First-principles data

cesium gold hydride (CsAuH3) (space group I4/mmm)
functional: r²SCAN+rVV10
formation energy: -0.26 eV per atom

silver mercury oxide (Ag2HgO2) (space group C2/c)
functional: HSE
calculated least direct gap: 1.22 eV

purple plague (AuAl2) (space group Fm-3m)
functional: r²SCAN, for the best-conducting or the mean polarisation
energy of the lowest plasmon for the best-conducting or the mean polarisation: 2.23 eV

Na2Au3Ge (space group R-3m)
functional: r²SCAN
volume: 19.7 Å³ per atom

cesium protactinium chloride (Cs2PaCl6) (space group Fm-3m)
functional: r²SCAN+rVV10
remark: the magnetic order is undecided
net magnetic moment: 0.11 μB per atom

KBaTeBr (space group P3m1)
functional: vdW-DF-cx
volume: 40.7 Å³ per atom

barium cadmium bismuth arsenide (BaCdBiAs) (space group I4/mmm)
functional: r²SCAN+rVV10, for the best-conducting or the mean polarisation
remark: above a zero of ε1 at 1.76 eV that is too damped to count
energy of the lowest plasmon for the best-conducting or the mean polarisation: 11.83 eV

barium copper arsenide (BaCu6As2) (space group P4/mmm)
functional: r²SCAN
formation energy: -0.33 eV per atom